Calculated properties

[RPBE] Ta diffusion along the Σ13 (31-40)[0001] symmetric tilt grain boundary in hcp Ru (remark: the same calculation in r2SCAN missed its lab check): activation energy for migration of the Ta–vacancy pair on Ru sites along [0001] = 1.66 eV, activation energy for migration of the Ta–vacancy pair on Ru sites along [5-720] = 1.96 eV